First-principles data

When Ni (Fm-3m) is measured, the bulk modulus is 180 GPa (fcc).
Q: What does PBE give for Ni (Fm-3m)?
A: The bulk modulus is 197 GPa.

Task: estimate the PBE result for Si2GeO6 (C222, #21) (biaxially strained by -0.8% in the (001) plane).
Answer: lattice constant a 5.126 Å, lattice constant b 9.030 Å, lattice constant c 5.756 Å, density 2.803 g/cm³, mean distance to the nearest neighbour 1.636 Å and shortest distance from Ge to its first shell of neighbours 1.742 Å